a-Ga-Zn-O (cation ratio Ga:Zn = 5:1), metal atom (of those within 4 Å) whose 1s level changes most at interstitial H (charge +1) | HSE06 ΔSCF on r²SCAN geometries (remark: not checked against measurements; a learned potential made the glass; without the cell's charged background, about 0.2 eV higher per unit of positive charge; some sites include a lasting rearrangement of the glass) | Zn 2p BE shift vs. the defect-free film's Zn mean (lowest of 11 Zn sites): -0.56 eV | Zn 2p core-level binding energy shift relative to the Zn average in the defect-free film (maximum over 11 sites where the atom is Zn): 1.05 eV | Zn 2p XPS binding-energy shift from the element's average in the defect-free film (mean over the 3 sites 3-fold coordinated by O): 0.81 eV | Zn 2p XPS binding-energy shift from the element's average in the defect-free film (mean over the 5 sites 4-fold coordinated by O): 0.14 eV | Zn 2p XPS binding-energy shift from the element's average in the defect-free film (mean over the 3 sites 5-fold coordinated by O): -0.16 eV
amorphous Al2O3 on an amorphous In3GaZn2O8 substrate, Zn atom (bonded to 2 O at 1.93 to 1.96 Å, 1 Zn at 2.57 Å and 1 Al at 2.64 Å; 1.7 Å from the defect's centre; 0.7 Å into the amorphous In3GaZn2O8 from the interface) at an O vacancy (charge 0; 0.4 Å into the amorphous Al2O3 from the interface) in a stack | r²SCAN ΔSCF on HSE06 geometries (remark: atoms' shifts narrowly missed their lab check; one small model of the interface) | EB(Zn 2p, with defect) − EB(Zn 2p, same atom without defect): 0.04 eV
amorphous HfO2 on an amorphous InGaZn4O7 substrate, Zn atom (bonded to 4 O at 1.94 to 2.19 Å; 2.5 Å from the defect's centre; 1.1 Å into the amorphous InGaZn4O7 from the interface) at an O vacancy with added H (charge +3; 1.0 Å into the amorphous HfO2 from the interface) in a stack | r²SCAN ΔSCF on HSE06 geometries (remark: atoms' shifts narrowly missed their lab check; one small model of the interface; includes a wider rearrangement of the stack; atoms move off their sites; the passivant doesn't stay bonded at the defect) | Zn 2p core-level shift with respect to the mean binding energy in the interior of a-InGaZn4O7 without the defect: 0.63 eV
a-In–Ga–Zn–O with cation ratio In:Ga:Zn = 2:1:3, Zn atom (neighbours O at 1.91, 1.92, 2.11 and 2.13 Å; nearest metal Ga at 2.88 Å; 3.93 Å from the defect) at an O vacancy (charge +2; the missing O was bonded to 1 In, 1 Ga and 2 Zn; nearest metals Zn at 2.2 Å, Ga at 2.3 Å, Zn at 2.4 Å, In at 2.6 Å and Zn at 3.4 Å) | HSE06 ΔSCF on r²SCAN geometries (remark: not checked against measurements; a learned potential made the glass; without the cell's charged background, about 0.2 eV higher per unit of positive charge) | ΔEB(Zn 2p) with respect to the pristine-film Zn average: 0.11 eV
a-In–Ga–Zn–O with cation ratio In:Ga:Zn = 1:1:4, Zn atom (neighbours O at 1.92, 1.93, 2.00 and 2.08 Å; nearest metal Zn at 2.96 Å; 2.37 Å from the defect) at interstitial H (charge +1; as a hydroxyl; nearest metals Zn at 2.4 Å, Ga at 2.4 Å, Zn at 2.6 Å, In at 2.7 Å and Ga at 2.8 Å) | LAK ΔSCF on r²SCAN geometries (remark: not checked against measurements; a learned potential made the glass; includes a lasting rearrangement of the glass; without the cell's charged background, about 0.2 eV higher per unit of positive charge) | ΔEB(Zn 2p) with respect to the pristine-film Zn average: 0.64 eV
amorphous Al2O3 on an amorphous InGaZn4O7 substrate, Zn atom (bonded to 3 O at 1.97 to 2.11 Å and 1 N at 2.05 Å; bonded to the added N; 0.4 Å into the amorphous InGaZn4O7 from the interface) at an O vacancy with 2 N in place of 2 O beside it (charge +3; spin moment 1 μB; 0.8 Å into the amorphous Al2O3 from the interface) in a stack | r²SCAN ΔSCF on HSE06 geometries (remark: atoms' shifts narrowly missed their lab check; one small model of the interface; the mean of any spin-split line; includes a wider rearrangement of the stack; atoms move off their sites) | EB(Zn 2p, with defect) − EB(Zn 2p, same atom without defect): 0.80 eV
a-Ga-Zn-O (cation ratio Ga:Zn = 1:5), Zn atom (neighbours O at 1.93, 2.08 and 2.09 Å; H at 1.63 and 2.19 Å; nearest metal Zn at 2.72 Å; 1.63 Å from the defect) at an O vacancy holding two H (charge 0; as two H on metals; the missing O was bonded to 4 Zn; nearest metals Zn at 2.0 Å, Zn at 2.1 Å, Zn at 2.4 Å, Zn at 2.8 Å and Zn at 2.9 Å) | LAK ΔSCF on r²SCAN geometries (remark: not checked against measurements; a learned potential made the glass; includes a lasting rearrangement of the glass) | ΔEB(Zn 2p) with respect to the pristine-film Zn average: 0.61 eV
a-In–Ga–Zn–O with cation ratio In:Ga:Zn = 1:1:2, Zn atom (neighbours O at 1.89, 1.96, 2.00 and 2.11 Å; nearest metal Zn at 3.19 Å; 2.59 Å from the defect) at interstitial H (charge +1; as a hydroxyl; nearest metals Zn at 2.4 Å, Zn at 2.6 Å, Ga at 2.6 Å, In at 2.8 Å and Ga at 2.8 Å) | HSE06 ΔSCF on r²SCAN geometries (remark: not checked against measurements; a learned potential made the glass; without the cell's charged background, about 0.2 eV higher per unit of positive charge) | ΔEB(Zn 2p) with respect to the pristine-film Zn average: 0.09 eV
amorphous Ga-Zn oxide (Ga:Zn = 1:1), Zn atom (neighbours O at 1.89, 1.94, 1.97 and 2.09 Å; nearest metal Zn at 2.90 Å; 3.49 Å from the defect) at an O vacancy (charge +2; the missing O was bonded to 1 Ga and 3 Zn; nearest metals Ga at 2.1 Å, Zn at 2.7 Å, Zn at 2.8 Å, Zn at 2.9 Å and Ga at 3.2 Å) | LAK ΔSCF on r²SCAN geometries (remark: not checked against measurements; a learned potential made the glass; includes a lasting rearrangement of the glass; without the cell's charged background, about 0.2 eV higher per unit of positive charge) | ΔEB(Zn 2p) with respect to the pristine-film Zn average: -0.29 eV
amorphous In-Ga-Zn oxide (In:Ga:Zn = 5:1:6), Zn atom (neighbours O at 1.97, 1.99 and 2.03 Å; H at 1.54 Å; nearest metal Zn at 2.97 Å; 1.54 Å from the defect) at an O vacancy with one H 2.6 Å away (charge -1; as H on metal; the missing O was bonded to 2 In and 2 Zn; the metals nearest to the vacant site are In at 1.6 Å, In at 1.9 Å, Zn at 2.6 Å, Zn at 2.7 Å and Zn at 2.9 Å) | HSE06 ΔSCF on r²SCAN geometries (remark: not checked against measurements; a learned potential made the glass; it may ionize in a larger cell; metals trap two of the electrons, and in HSE06 such forms are almost never as stable as charge +1; without the cell's charged background, about 0.2 eV higher per unit of positive charge) | ΔEB(Zn 2p) with respect to the pristine-film Zn average: 0.09 eV
amorphous InGaZnO4 with a low mass density of 5.24 g cm⁻³, metal with a share of the trapped electrons at interstitial H (charge -1; with two electrons trapped on metals) | LAK ΔSCF on r²SCAN geometries (remark: not checked against measurements; a learned potential made the glass; without the cell's charged background, about 0.2 eV higher per unit of positive charge; some sites may ionize in a larger cell; most sites include a lasting rearrangement of the glass; most sites are probably less stable than at charge +1) | Zn 2p binding energy minus its mean value in the defect-free film (averaged over 5 Zn sites): 0.13 eV | Zn 2p BE shift vs. the defect-free film's Zn mean (lowest of 5 Zn sites): -0.21 eV | Zn 2p core-level binding energy shift relative to the Zn average in the defect-free film (maximum over 5 sites where the atom is Zn): 0.61 eV
a-In-Zn-O (cation ratio In:Zn = 1:3), metal with a share of the trapped electrons at an O vacancy holding one H (charge -1; with two electrons trapped on metals) | LAK ΔSCF on r²SCAN geometries (remark: not checked against measurements; a learned potential made the glass; without the cell's charged background, about 0.2 eV higher per unit of positive charge; most sites may ionize in a larger cell; some sites aren't minima in HSE06; some sites include a lasting rearrangement of the glass; most sites are probably less stable than at charge +1) | Zn 2p binding energy minus its mean value in the defect-free film (averaged over 25 Zn sites): 0.07 eV | Zn 2p BE shift vs. the defect-free film's Zn mean (lowest of 25 Zn sites): -0.37 eV | Zn 2p core-level binding energy shift relative to the Zn average in the defect-free film (maximum over 25 sites where the atom is Zn): 0.48 eV | Zn 2p XPS binding-energy shift from the element's average in the defect-free film (mean over the 7 sites 2-fold coordinated by O): 0.27 eV | ΔBE(Zn 2p) vs. the defect-free film's Zn mean, avg. of the 3 sites bonded to 2 O + 1 H: 0.21 eV | Zn 2p XPS binding-energy shift from the element's average in the defect-free film (mean over the 14 sites 3-fold coordinated by O): -0.05 eV